DFT results

Task: estimate the GFN1-xTB (tight binding) result for PbTi3O7 [P21/m].
Answer: theoretical energy gap 1.48 eV